ordered Zr0.25Ti0.75 [P63/mmc, #194], (11-20) surface; r²SCAN; surface energy 2.03 J/m²